{"compound": "BaSrZrTiO6", "space_group": "F-43m", "method": "DFT (LDA)", "calculated band gap [eV]": 2.31}
{"compound": "TlAlPAs(010)", "space_group": "#6", "system": "14.6 Å film", "method": "HSE06+D3(BJ)", "calculated smallest direct gap [eV]": 1.309}
{"compound": "Au", "system": "film with its surfaces parallel to the (111) planes, about 13 Å thick", "method": "DFT (r2SCAN)", "calculated band gap [eV]": 0.00}
{"compound": "B1 NaH(110)", "system": "5.1 Å film", "method": "PBE0@PBE", "ionization potential [eV]": 4.95}
{"compound": "BC8 C", "method": "hybrid DFT (HSE06)", "calculated widest gap near the Fermi level [eV]": 3.678, "calculated gap between filled and empty levels [eV]": 3.678, "experimental value": "C (phase not stated): band gap = 5.48 eV (extrapolated to 0 K)"}
{"compound": "SnGeS4", "space_group": "P2/m", "system": "sheet, 2 layers", "method": "PBE+D3(BJ)", "electron affinity [eV]": 5.58}
{"compound": "wurtzite ZnO", "space_group": "P63mc", "method": "DFT (PBE)", "calculated widest gap near the Fermi level [eV]": 0.809, "calculated gap between filled and empty levels [eV]": 0.809, "experimental value": "band gap = 3.2 eV (300 K)"}
{"compound": "K2Na3Cl5", "space_group": "#139", "method": "PET-OMAD-S (machine-learned potential)", "lowest optical phonon at the zone centre (negative if imaginary) [cm⁻¹]": 39.88}